DFT results

Within PBEsol, MgTiRh6B (space group F-43m) is found to have an enthalpy of formation of -0.5 eV per atom.
Within PBE, SrCa5Sn3 (space group Cccm) is found to have a density ρ of 3.19 g/cc, a ΔE vs. competing phases of 53 meV per atom and a cohesive energy of 2.91 eV per atom.
Within r2SCAN, LiMn5N4 (space group P-42m) is found to have an average volume per atom of 12 Å^3/atom.
Cs2SrSn4 (space group P21/m) was studied in HSE06, where its calculated bandgap equals 1.2 eV.
ZnMnS2 (space group P3m1) was studied in r2SCAN+rVV10, where its magnetic moment equals 0.0 Bohr magnetons per atom.
Within r2SCAN, Na5LiSb2 (space group Pmmn) is found to have an ε∞ (r2SCAN) of 6.95.
CsNbO3 (space group P-1) (species: H2O) was studied in r2SCAN, where its energy released on H2O uptake equals 0.64 eV per molecule and its first-step H2O uptake by mass equals 0.0 %.
Within HSE06, RbKGe2Cl6 (space group R3) is found to have a calculated minimum vertical gap between the valence and conduction bands of 4.04 eV.
Within HSE06, KB5O7(OH)2·H2O (space group P21/c) is found to have a calculated bandgap of 8.2 eV.
RhO(OH) (space group R3m) was studied in r2SCAN, where its enthalpy of formation equals -1.0 eV per atom.
CuMn2Te4 (space group Fd-3m) was studied in r2SCAN, where its average volume per atom equals 26 Å^3/atom.
CsRb2Au3As2 (space group R-3m) was studied in r2SCAN+rVV10, where its magnetic moment equals 0.0 Bohr magnetons per atom.
Tl2AgBiF6 (space group P21/c) was studied in r2SCAN, where its average volume per atom equals 19 Å^3/atom.
Within r2SCAN+rVV10, MgI2 (space group Fd-3m) is found to have an enthalpy of formation of -1.2 eV per atom. Measurements on MgI2 (P-3m1) find a formation enthalpy of -86 kcal/mol (298 K).
Within r2SCAN+rVV10, Hg3Au2S4 (space group I222) is found to have a magnetic moment of 0.0 Bohr magnetons per atom.
Within PBE, V2SiO7 (space group I-4) is found to have an average volume per atom of 30 Å^3/atom.